Calculated properties

Calculations on Ga4Al2As3Bi3 (P3m1, No. 156) with DFT (PBEsol) yield a bulk modulus B0 of 52 GPa.